With ωB97M-V//ωB97X-D3(BJ), we obtain for the reactant complex of the gas-phase ligand exchange Ni(CH2CHCH2)Cp + Al(N(CH3)2)3 → Ni(N(CH3)2)Cp + Al(CH2CHCH2)(N(CH3)2)2 (singlet) (remark: not checked against measurements) a ΔH_298 with respect to the isolated reactants of -32.8 kJ mol⁻¹.
Calculations on the reactant complex of the gas-phase abstraction Rh(EtCp)(CO)2 + OH → Rh(cyclo[C(CHCH3)CHCHCHCH])(CO)2 + H2O (doublet) with PBE0-D3(BJ)//ωB97X-D3(BJ) (remark: not checked against measurements) yield a ΔH_298 with respect to the isolated reactants of -66.5 kJ mol⁻¹.
Calculations on the product complex of the gas-phase abstraction WH2Cp2 + O → WHCp2 + OH (triplet) with ωB97M-V//ωB97X-D3(BJ) (remark: not checked against measurements; strong spin-orbit coupling is left out) yield a ΔH_298 with respect to the isolated reactants of -348.8 kJ mol⁻¹.
Calculations on an intermediate of the gas-phase silylation Ta((CH3)3CN)(N(CH3)2)3 + SiHCl3 → Ta((CH3)3CN)(N(CH3)2)2(SiCl3) + HN(CH3)2 (singlet, whose only reacting bonds are the old Ta-N and the new H-N) with PBE0-D3(BJ)//ωB97X-D3(BJ) (remark: not checked against measurements) yield a ΔH_298 with respect to the isolated reactants of -3.0 kJ mol⁻¹.
Calculations on the product adduct in the gas-phase ligand-exchange reaction of In(CH3)2F with Al(CH3)3 to give In(CH3)3 and Al(CH3)2F (singlet) with PBE0-D3(BJ)//ωB97X-D3(BJ) (remark: not checked against measurements) yield a ΔH_298 with respect to the isolated reactants of -159.5 kJ mol⁻¹.
With PW6B95-D3(BJ)//ωB97X-D3(BJ), we obtain for the reactant complex of the gas-phase ligand exchange NbHF4 + AlH3 → NbH2F3 + AlH2F (singlet) (remark: not checked against measurements) a ΔH_298 with respect to the isolated reactants of -100.3 kJ mol⁻¹.
Calculations on the reactant complex of the gas-phase protolysis Ir(cod)Cp + HCl → Ir(cod)Cl + CpH (singlet; cod: 1,5-cyclooctadiene) with r²SCAN-D4//ωB97X-D3(BJ) (remark: not checked against measurements) yield a ΔH_298 with respect to the isolated reactants of -33.1 kJ mol⁻¹.
Calculations on the reactant complex of the gas-phase abstraction W((CH3)3CN)2(N(CH3)2)2 + OH → W((CH3)3CN)2(CH3NCH2)(N(CH3)2) + H2O (doublet) with ωB97M-V//ωB97X-D3(BJ) (remark: not checked against measurements) yield a ΔH_298 with respect to the isolated reactants of -165.0 kJ mol⁻¹.
Calculations on a reaction intermediate of RuF5 + SiH2I2 → RuF4I + SiH2FI (ligand exchange, gas phase) (quartet, whose only reacting bonds are the old Ru-F and the new Si-F) with PW6B95-D3(BJ)//ωB97X-D3(BJ) (remark: not checked against measurements) yield a ΔH_298 with respect to the isolated reactants of -97.4 kJ mol⁻¹.
Calculations on the reactant complex of the gas-phase abstraction InCl3 + GeH3 → InCl2 + GeH3Cl (doublet) with ωB97M-V//ωB97X-D3(BJ) (remark: not checked against measurements) yield a ΔH_298 with respect to the isolated reactants of -40.2 kJ mol⁻¹.
With r²SCAN-D4//ωB97X-D3(BJ), we obtain for the product complex of the gas-phase ligand exchange Mo(CH2CHCH2)Cp(CO)2 + TiCl4 → MoCpCl(CO)2 + Ti(CH2CHCH2)Cl3 (singlet) (remark: not checked against measurements) a ΔH_298 with respect to the isolated reactants of 58.0 kJ mol⁻¹.
With r²SCAN-D4//ωB97X-D3(BJ), we obtain for the Ti(OH)2Br2···H2O precursor complex on the gas-phase protolysis pathway to Ti(OH)3Br + HBr (singlet) (remark: not checked against measurements) a ΔH_298 with respect to the isolated reactants of -41.6 kJ mol⁻¹.
Calculations on the product complex of the gas-phase ligand exchange WBr5 + SiH(CH3)3 → WHBr4 + SiBr(CH3)3 (doublet) with PBE0-D3(BJ)//ωB97X-D3(BJ) (remark: not checked against measurements; strong spin-orbit coupling is left out) yield a ΔH_298 with respect to the isolated reactants of -68.1 kJ mol⁻¹.
With PBE0-D3(BJ)//ωB97X-D3(BJ), we obtain for the reactant complex of the gas-phase protolysis ZrF4 + H2O2 → Zr(OOH)F3 + HF (singlet) (remark: not checked against measurements) a ΔH_298 with respect to the isolated reactants of -62.1 kJ mol⁻¹.
With r²SCAN-D4//ωB97X-D3(BJ), we obtain for the product complex of the gas-phase abstraction Al(C2H5)3 + O → Al(CH3CH)(C2H5)2 + OH (triplet) (remark: not checked against measurements) a ΔH_298 with respect to the isolated reactants of -332.4 kJ mol⁻¹.
With PW6B95-D3(BJ)//ωB97X-D3(BJ), we obtain for the product complex of the gas-phase reaction Mo(N(CH3)2)4 + Si(NH2)4 → Mo(N(CH3)2)3(NH2) + Si(NH2)3(N(CH3)2) (singlet; second reactant: a molecular model of an amino group; surface modeled: silicon nitride) (remark: not checked against measurements; spin-contaminated) a ΔH_298 with respect to the isolated reactants of -10.9 kJ mol⁻¹.
Calculations on the product adduct in the gas-phase ligand-exchange reaction of AlH2F with SiH4 to give AlH3 and SiH3F (singlet) with PBE0-D3(BJ)//ωB97X-D3(BJ) (remark: not checked against measurements) yield a ΔH_298 with respect to the isolated reactants of 24.7 kJ mol⁻¹.
Calculations on the reactant complex of the gas-phase insertion Nb(CH3)3Cl2 + SiCl2 → Nb(SiCl3)(CH3)3Cl (singlet) with PW6B95-D3(BJ)//ωB97X-D3(BJ) (remark: not checked against measurements) yield a ΔH_298 with respect to the isolated reactants of -42.5 kJ mol⁻¹.
With PW6B95-D3(BJ)//ωB97X-D3(BJ), we obtain for the reactant complex of the gas-phase abstraction WF6 + GeH3 → WF5 + GeH3F (doublet) (remark: not checked against measurements; strong spin-orbit coupling is left out) a ΔH_298 with respect to the isolated reactants of -3.4 kJ mol⁻¹.
With ωB97M-V//ωB97X-D3(BJ), we obtain for the Sn(CH3O)3(CH3)···CH3OH precursor complex on the gas-phase protolysis pathway to Sn(CH3O)4 + CH4 (singlet) (remark: not checked against measurements) a ΔH_298 with respect to the isolated reactants of -43.9 kJ mol⁻¹.
With PBE0-D3(BJ)//ωB97X-D3(BJ), we obtain for the reactant complex of the gas-phase ligand exchange Ru(acac)2(CO)2 + Al(CH3)2Cl → Ru(acac)Cl(CO)2 + Al(acac)(CH3)2 (singlet; acac: acetylacetonate) (remark: not checked against measurements) a ΔH_298 with respect to the isolated reactants of -90.7 kJ mol⁻¹.
With ωB97M-V//ωB97X-D3(BJ), we obtain for the product complex of the gas-phase protolysis Ru(CH2CHCH2)2(cod) + HI → Ru(CH2CHCH2)(cod)I + CH3CHCH2 (singlet; cod: 1,5-cyclooctadiene) (remark: not checked against measurements) a ΔH_298 with respect to the isolated reactants of -89.2 kJ mol⁻¹.
Calculations on the reactant complex of the gas-phase protolysis TaH(NH2)2Cp2 + NH3 → Ta(NH2)3Cp2 + H2 (singlet) with PW6B95-D3(BJ)//ωB97X-D3(BJ) (remark: not checked against measurements) yield a ΔH_298 with respect to the isolated reactants of -5.3 kJ mol⁻¹.
Calculations on the product complex of the gas-phase abstraction Ru(CH2CHCHCH2)(PhEt) + O → Ru(cyclo[C(CHCH3)CHCHCHCHCH])(CH2CHCHCH2) + OH (triplet; PhEt: ethylbenzene) with ωB97M-V//ωB97X-D3(BJ) (remark: not checked against measurements) yield a ΔH_298 with respect to the isolated reactants of -248.9 kJ mol⁻¹.
With PBE0-D3(BJ)//ωB97X-D3(BJ), we obtain for the product complex of the gas-phase ligand exchange Ti(CH3)Br3 + Al(CH3)3 → Ti(CH3)2Br2 + Al(CH3)2Br (singlet) (remark: not checked against measurements) a ΔH_298 with respect to the isolated reactants of -63.2 kJ mol⁻¹.
With ωB97M-V//ωB97X-D3(BJ), we obtain for the reactant complex of the gas-phase ligand exchange SiH2(CH3)(N(CH3)2) + AlH3 → SiH3N(CH3)2 + AlH2(CH3) (singlet) (remark: not checked against measurements) a ΔH_298 with respect to the isolated reactants of -120.6 kJ mol⁻¹.
With PW6B95-D3(BJ)//ωB97X-D3(BJ), we obtain for the gas-phase complex formed between YCl3 and (CH3)2NNH2 before protolysis releases HCl and leaves Y(CH3N(CH3)NH)Cl2 (singlet) (remark: not checked against measurements) a ΔH_298 with respect to the isolated reactants of -171.3 kJ mol⁻¹.
With PBE0-D3(BJ)//ωB97X-D3(BJ), we obtain for the reactant complex of the gas-phase ligand exchange GaF3 + Si(CH3)3(N(CH3)2) → Ga(N(CH3)2)F2 + SiF(CH3)3 (singlet) (remark: not checked against measurements) a ΔH_298 with respect to the isolated reactants of -176.0 kJ mol⁻¹.
With PW6B95-D3(BJ)//ωB97X-D3(BJ), we obtain for the initial complex of RhF6 with TiCl4 on the gas-phase ligand-exchange pathway to RhClF5 + TiCl3F (quartet) (remark: not checked against measurements) a ΔH_298 with respect to the isolated reactants of -161.6 kJ mol⁻¹.
Calculations on the reactant complex of the gas-phase oxidative addition RhCp(CO) + HF → RhHCpF(CO) (singlet) with PW6B95-D3(BJ)//ωB97X-D3(BJ) (remark: not checked against measurements) yield a ΔH_298 with respect to the isolated reactants of -29.8 kJ mol⁻¹.
Calculations on the reactant complex of the gas-phase protolysis W(OH)2Cl3 + H2O → W(OH)3Cl2 + HCl (doublet) with PBE0-D3(BJ)//ωB97X-D3(BJ) (remark: not checked against measurements; strong spin-orbit coupling is left out) yield a ΔH_298 with respect to the isolated reactants of -63.4 kJ mol⁻¹.
With PW6B95-D3(BJ)//ωB97X-D3(BJ), we obtain for the initial complex of MoI4 with SiCl4 on the gas-phase ligand-exchange pathway to MoClI3 + SiCl3I (triplet) (remark: not checked against measurements) a ΔH_298 with respect to the isolated reactants of -17.5 kJ mol⁻¹.